{"compound": "rhombohedral ZrNb(PO4)3", "space_group": "R3c", "method": "r2SCAN with spin–orbit coupling", "electronic band gap at the r2SCAN+SOC level [eV]": 3.55}